DFT results

neodymium cuprate (Nd₂CuO₄) [I4/mmm, no. 139] (+1.5% [001] uniaxial strain) was studied in MACE-MPA-0 (machine-learned potential), where its elastic strain energy equals 1.765 meV/atom and its applied uniaxial stress (σ > 0 for tension) equals 2.680 GPa.

Within GGA-PBE, Li₂BiNbO₆ [R3̄, no. 148] (-1% isotropic strain within the (0001) plane) is found to have an elastic strain energy of 1.679 meV/atom and a half-trace of the in-plane stress tensor (compression negative) of -2.044 GPa.